First-principles data

crystal & case & functional & remark & Fermi level, counted upwards from the conduction band minimum, at which the ion takes two electrons and parts into a neutral O vacancy and a distant ion (charge +1) [eV] \\
\hline
chlorine substituting for oxygen in amorphous InGaZnO4 & O site, first coordination shell in the undefected structure: 2 Ga (1.89, 1.89 Å) + 1 In (2.20 Å) & DD-PBE0 & a learned potential made the glass; not checked against measurements; one site in one model & -0.17 \\